1. HfTi2C2Bi (space group P63/mmc), (0001) surface: r²SCAN work function 4.8 eV
2. ordered Cd₀.₅Zn₀.₅F₂ (space group I4₁/a, #88): r²SCAN density 5.69 g/cm³, energy above competing phases 22 meV/atom, cohesive energy 3.53 eV/atom
3. Na₃GaO₃ (space group P2₁/c, #14): r²SCAN calculated band gap 3.2 eV
4. SbO(PO₄) (space group P4/n, #85): r2SCAN+rVV10 shear modulus 104 GPa, Young's modulus 247 GPa